Simulation summary

Crystal	Case	Functional	Remark	Stable charge with the Fermi level at the VBM of amorphous InGaZnO4 [e]	Stable charge with the Fermi level at the CBM of amorphous InGaZnO4 [e]
an O vacancy with added 2 Cl near the interface of amorphous SiO2 on amorphous InGaZnO4	0.8 Å into the amorphous InGaZnO4 from interface 1	r²SCAN	one site in one model; shallow levels aren't counted; includes a wider rearrangement of the stack; its depth differs with its charge	2	0.00
O vacancy with 2 added H atoms near the amorphous Al2O3/amorphous InGaZnO4 interface	1.2 Å into the amorphous Al2O3 from interface 1	HSE	one site in one model; shallow levels aren't counted; the passivant doesn't stay bonded at the defect; includes a wider rearrangement of the stack; its depth differs with its charge	4	2